DFT results

- Ba2Mg (space group I4/mmm, No. 139): DFT (PBEsol) (remark: doubtful) Drude plasma energy (along c) 2.502 eV
- RbTaF3 (space group Pm-3m), -2.25% biaxial strain in the (001) plane, other dimensions held: hybrid DFT (HSE06) calculated band gap 0.0 eV
- Ba4As9P3 (space group P1, No. 1): PET-MAD-S 1.6 (machine-learned potential) shear modulus (Hill average) 16.82 GPa, Young's modulus (Hill average) 43.37 GPa, highest zone-centre vibration of the computed cell 424.6 cm⁻¹, energy of mixing from BaP3 and BaAs3 in the P21/c structure 2.909 meV/atom, Poisson's ratio (Hill average) 0.289, longitudinal speed of sound in a polycrystal 3.411 km/s
- AgAsO3 (space group C2/m): SevenNet-0 (machine-learned potential) (remark: without LO-TO splitting) highest zone-center phonon frequency 693 cm-1
- K2MgZn2Se4 (space group C2/m, No. 12): r2SCAN-L formation energy -1.1 eV/atom
- AgAl5 (space group C2/m, No. 12): DFT (r2SCAN) mean distance from the Ag site to its 12 nearest neighbours 2.844 Å
- Na2SbInTe4 (space group P2/m, No. 10): hybrid DFT (HSE06) calculated smallest direct gap 0.950 eV
- Y4S2TeSeH4 (space group C2/m, No. 12), with the lattice vectors of La4S2TeSeH4: DFT (PBEsol) lowest optical phonon at the zone centre (negative if imaginary) 78.73 cm⁻¹, mean electronic relative permittivity 8.786, long-wavelength refractive index (mean over directions) 2.964
- SnPb4S2Te3 (space group Cm, No. 8): DFT (r2SCAN) (remark: doubtful) hole mass (harmonic mean over directions) 0.172 m_e
- NaLiZnGeSe4 (space group Pc, No. 7): PET-MAD-S 1.6 (machine-learned potential) (remark: doubtful: the cell and its end members may not have kept one structure) energy of mixing from Li2ZnGeSe4 and Na2ZnGeSe4 in the Pc structure 19.01 meV/atom
- AgC2SeSO6F6 (space group P1): HSEsol density of states within about 0.4 eV of the Fermi level 0.115 states/eV per atom
- PdZn3 (space group P6_3/mmc, No. 194): optB86b-vdW formation energy -0.3 eV/atom
- MgAlInSe4 (space group Imma): r2SCAN+D3(BJ) (remark: doubtful: it includes the strain energy of another functional's geometry) energy of mixing from MgAl2Se4 and MgIn2Se4 in the Fd-3m structure 14.26 meV/atom
- CaGe2P2 (space group C2/m, No. 12): rVV10 lattice constant a 6.708 Å, lattice constant b 3.878 Å, lattice constant c 8.712 Å, density 3.748 g/cm³, mean distance to the nearest neighbour 2.619 Å, mean distance from P to its 3 nearest neighbours 2.544 Å
- Zr3STe3Se2 (space group P1, No. 1): rVV10 (remark: without LO-TO splitting) highest zone-center phonon frequency 273 cm-1
- Hf4RuAl (space group I422): PET-OMat-S (machine-learned potential) (remark: without LO-TO splitting) highest zone-center phonon frequency 341 cm-1
- BeHgMnTe3 (space group Imm2, No. 44): revPBE0 (remark: not the ground state) net magnetic moment 0.8 μB/atom
- SnCu (space group P6/mmm, No. 191): DFT (r2SCAN) density 7.912 g/cm³, mean distance to the nearest neighbour 2.715 Å, lattice constant a 5.375 Å, lattice constant c 4.585 Å, shortest distance from Sn to another atom 2.688 Å
- Mg2OS (space group Pmmn, No. 59): DFT (r2SCAN) longest distance from S to its first shell of neighbours 2.806 Å
- Mg3V2O8 (space group Cmce), +3.6% uniaxial strain along [001], other dimensions held: hybrid DFT (HSE06) calculated band gap 4.9 eV; vs experimental value: unstrained Mg3V2O8 (Cmce): optical gap 3.85 eV (fundamental absorption boundary, optical absorption)
- Zn3Se2Te (space group Imm2, No. 44): Stillinger-Weber (force field) shear modulus (Hill average) 33.11 GPa, Young's modulus (Hill average) 86.53 GPa, Poisson's ratio (Hill average) 0.307, longitudinal speed of sound in a polycrystal 4.694 km/s, transverse speed of sound in a polycrystal 2.479 km/s, elastic Debye temperature 283.1 K
- Mg2STe (space group P3m1, No. 156), ε_[0001] = -3%, uniaxial: hybrid DFT (HSE06) (remark: without LO-TO splitting) highest zone-center phonon frequency 378 cm-1
- PbS2 (space group P4_2/mnm, No. 136): PET-OMat-S (machine-learned potential) lowest optical phonon at the zone centre (negative if imaginary) -74.81 cm⁻¹
- Ca4TeSI2 (space group P2/m, No. 10): PBEsol+D3(BJ) density of states within about 0.4 eV of the Fermi level 0.507 states/eV per atom